Calculated properties

rev-vdW-DF2//r2SCAN+rVV10 run on Ru(10-10) + 8.7 N/nm² (adsorbed on the bare surface), 0.92 nm² cell (remark: r2SCAN+rVV10 missed its lab check on level shifts; r2SCAN+rVV10's magnetism here may be an artefact) finished: E_vac − E_F = 5.98 eV, ΔWF vs. unmodified surface = 0.97 eV
B2GP-PLYP-D3(BJ)//ωB97X-D3(BJ) run on polar dissociation of an isolated Co(CF3)(CO)3 molecule to Co(CO)3⁺ and CF3⁻ by electron impact (remark: not checked against measurements; a ground state's spin is unsure) finished: thermochemical reaction threshold ΔE(0 K) = 8.26 eV
r2SCAN on HSE06 geometries run on C-type yttrium sesquioxide, Ti_{Y}, charge +2, spin 1/2, on the Y site with 6 O at a mean 2.28 Å, about C1 symmetry, nucleus: O with 1 Ti at 1.90 Å and 3 Y at 2.40 to 2.54 Å, 2.83 Å from the atom with the most spin finished: quadrupolar coupling constant χ of oxygen-17 = -1.56 MHz, integrated spin magnetization in the atom's Voronoi volume = 0.062 electrons
HSE06 on r2SCAN geometries run on amorphous InGaZnO_x (In/Ga/Zn molar ratio 2/3/1), O atom (bonded to 1 In and 3 Ga; 3.37 Å from the defect) at an O vacancy holding one H (charge -1; as H on metal; the missing O was bonded to 1 In, 2 Ga and 1 Zn; nearest metals In at 1.6 Å, Ga at 2.0 Å, Ga at 2.1 Å, Zn at 2.7 Å and Ga at 3.5 Å) (remark: such values missed their lab check; a learned potential made the glass; it may ionize in a larger cell; metals trap two of the electrons, and in HSE06 such forms are almost never as stable as charge +1; the sign means little, as η is near 1) finished: ¹⁷O quadrupole coupling constant (C_Q) = -2.25 MHz
r2SCAN with HSE06 band edges run on ordered In0.125Al0.875N in Cm, Si_{i}, an ordered alloy (remark: a lower state may be missing; such peaks were too low in GaN) finished: E_em (radiative h⁺ capture, initial charge 0) = 2.42 eV
optB86b-vdW run on antiparallel bilayer of CdCl2 on GaSe midway between AbbA BaC and AbbA CbA stacking, sites lettered from the bottom, anions in capitals, strained to a common lattice (remark: not checked against measurements) finished: electrostatic potential offset between vacuum plateaus (top minus bottom) = 38.4 mV
PBEsol on HSE06 geometries run on beta-gallium sesquioxide, Fe_{Ga}-Li_{Ga} pair, charge 0, spin 5/2, on the Ga site with 4 O at a mean 1.84 Å and the Ga site with 6 O at a mean 2.00 Å, about C1 symmetry (remark: not a gapped ground state in this method) finished: total spin population on the Fe atoms = 3.16 electrons, total spin population on the Ga atoms = 0.04 electrons, total spin population on the Li atoms = 0.00 electrons, total spin population on the O atoms = 1.79 electrons
r2SCAN+rVV10 run on Ti(OiPr)4 adsorbed on bare rutile TiO2(110), coverage 0.65 per nm², intact (remark: at best metastable, as a reacted form is lower in r2SCAN+rVV10) finished: Bader charge on the adsorbate (net, positive for electron loss) = 0.20 e, ΔE_vac on adsorption = -1.56 eV
r2SCAN run on amorphous In-Zn oxide (In:Zn = 1:1), O atom (bonded to 2 In and 1 Zn; to 3 In and 1 Zn without the defect; 3.70 Å from the defect) at an O vacancy with one H 3.6 Å away (charge -1; as H on metal; the missing O was bonded to 1 In and 3 Zn; the metals nearest to the vacant site are In at 2.0 Å, Zn at 2.1 Å, In at 2.4 Å, In at 2.6 Å and Zn at 3.1 Å) (remark: such values missed their lab check; a learned potential made the glass; it may ionize in a larger cell; metals trap two of the electrons, and in HSE06 such forms are almost never as stable as charge +1; the sign means little, as η is near 1) finished: ¹⁷O quadrupole coupling constant (C_Q) = 4.40 MHz, EFG asymmetry parameter η = 0.92
HSE06 run on zirconium(IV) silicate (ZrSiO4) in I4_1/amd, Y_{Zr}-v_{O} pair, charge 0, spin 1/2, about Cs symmetry, nucleus: O with 1 Si at 1.61 Å and 2 Zr at 2.23 to 2.25 Å, 1.61 Å from the atom with the most spin (remark: this charge is never the stable one) finished: smallest-magnitude principal value of the ¹⁷O hyperfine tensor = -39.6 MHz, ¹⁷O principal hyperfine coupling constant (middle by magnitude) = -41.0 MHz, principal component of A(¹⁷O) with the largest absolute value = -82.5 MHz, core-polarisation term of the isotropic ¹⁷O HFCC = 10.3 MHz
r2SCAN-D4/SMD//B3LYP-D4 with no outer waters run on aqueous conversion of [Ba(C3H2O4)(OH)(H2O)5]⁻ (distorted capped trigonal prismatic, singlet, ligand bound by 1 carboxyl O) to [Ba(C3H2O4)(OH)(H2O)3]⁻ (pentagonal bipyramidal, singlet, ligand bound by 3 carboxyl O), balanced by liquid water; ligand, in any protonation state: malonate (remark: not checked against measurements) finished: standard ΔG at 25 °C = 0.8 kJ mol⁻¹
r2SCAN run on a-InGaZnO4 obtained at a quenching rate of 3 K ps⁻¹, O atom (bonded to 2 In and 1 Ga; 3.00 Å from the defect) at an O vacancy holding one H (charge +1; as H on metal; the missing O was bonded to 2 In and 2 Zn; nearest metals Zn at 1.9 Å, In at 2.0 Å, Zn at 2.3 Å, In at 2.4 Å and Ga at 3.4 Å) (remark: not checked against measurements; a learned potential made the glass; without the cell's charged background, about 0.2 eV higher per unit of positive charge; with the core hole its sign may differ) finished: initial-state ΔBE(O 1s) vs. the O mean in the defect-free film = 0.31 eV, O 1s binding energy shift without final-state effects, relative to the same atom in the absence of the defect = 0.25 eV
r2SCAN-D4//ωB97X-D3(BJ) run on gas-phase dissociative ionization e⁻ + YH(NMe2)2 → YH(NMe2)⁺ + NMe2 + 2 e⁻ (remark: not checked against measurements) finished: thermochemical reaction threshold ΔE(0 K) = 9.01 eV
PBEsol ΔSCF on r2SCAN+rVV10 geometries run on clean α-Al2O3(0001), Cl atom (in BCl2; bonded to B, and to Al of the surface) of the adsorbed product of the step BCl3 → BCl2* + Cl*, coverage 0.73 per nm² (remark: its lab check passed, but had no case like this; the product may have lower forms) finished: binding energy E_b of the chlorine 2p3/2 level with respect to the vacuum level of the surface without adsorbates (calibrated to one measured line) = 206.93 eV
r2SCAN run on germanium(II) telluride (GeTe) in R3m, polar rhombohedral structure, in biaxial tension in (0001), equal strains in the plane, free along its normal finished: elastic strain energy per atom under a biaxial strain of 0.8% = 1.1 meV/atom, elastic strain energy per atom under a biaxial strain of 2% = 6.3 meV/atom
RPBE//r2SCAN+rVV10 run on fluorinated (110) surface of rutile SnO2 bearing 9.3 F atoms per nm², reaction Sn* + 4 F* + 4 Si(CH3)3(OCH3)(g) → Sn vacancy + Sn(OCH3)4(g) + 4 SiF(CH3)3(g) at a top Sn atom (originally bonded to 5 O and 1 F), 1.29 nm² cell (remark: r2SCAN+rVV10 missed its lab check on which materials etch; sensitive to the slab's thickness) finished: ΔE_rxn per atom removed (overall reaction) = 1.67 eV